Computed values

At the r²SCAN+rVV10 level, a surface W atom (bonded to 5 O; 2.4 Å below the surface's top heavy atom; one of 4 alike) of clean (001) face of WO3 in the monoclinic phase shows a shortest bond length W-O of 1.73 Å and a longest bond length W-O of 1.91 Å.